compound, symmetry, case, theory, Bader charge of the N atom (defect charge +3) [e], Bader charge of the N atom (defect charge +2) [e], Bader charge of the N atom (defect charge +1) [e], Bader charge of the N atom (defect charge 0) [e], Bader charge of the N atom (defect charge -1) [e], Bader charge of the N atom (defect charge -3) [e]
HZO, Cmmm, interstitial N (N_i), r2SCAN meta-GGA, 0.49, 0.18, -0.18, -0.52, -0.93, -1.63